DFT results

Crystal, Case, Functional, Remark, Result
"(0001) face of wurtzite-structure ZnO after hydroxylation, carrying 5.6 OH bridges per nm²", "In atom (bonded to 2 O of the surface) of the adsorbed product of the step O-H* + InCp → O-In* + CpH, coverage 0.92 per nm²", HSE06 ΔSCF on r2SCAN+rVV10 geometries, not checked against measurements; the slab has an unscreened polarization field; the product may have lower forms, core-level In 3d5/2 binding-energy shift (relative to In bonded to 5 C in gaseous InCp) -2.89 eV
α-cristobalite SiO2(101) with 4.9 single silanols per nm², "In atom (bonded to 3 I, and to O of the surface) of intact adsorbed InI3, coverage 0.61 per nm²", PBEsol ΔSCF on r2SCAN+rVV10 geometries, not checked against measurements, shift in In 3d5/2 core ionisation energy relative to indium attached to 3 I in InI3 gas -1.07 eV
"hydroxylated bixbyite In2O3(111), with 3.4 bridging OH per nm²", "In atom (in C2H6InO3; bonded to 2 C, and to 2 O of the surface) of the adsorbed product of the step O-InMe2* + O3 → O-InMe(CH2-OOOH)* (earlier: InMe3 binds at O-H and loses Me as CH4), coverage 0.56 per nm²", r2SCAN ΔSCF on r2SCAN+rVV10 geometries, "its lab check passed, but had no case like this; the product may have lower forms", EB(In 3d5/2) − EB(substrate In 3d5/2) 0.99 eV; ΔBE_initial(In 3d5/2) vs. substrate peak 0.80 eV; In 3d5/2 core-level shift from the substrate line (final-state part only) 0.19 eV